Simulation summary

Within r²SCAN+rVV10, a C atom (in a molecule with no bond to the surface; bonded to 3 H and C; one of 6 alike) of intact adsorbed SiH2(NHtBu)2 on α-cristobalite SiO2(101) slab with single (Q3) silanols at a coverage of 4.9 nm⁻² (adsorbed at a surface density of 0.61 × 10¹⁴ per cm²) is found to have a bonded C–H distance of 1.09 Å, a C–C bond length of 1.53 Å and a height relative to the topmost heavy atom of the surface before adsorption of 2.4 Å.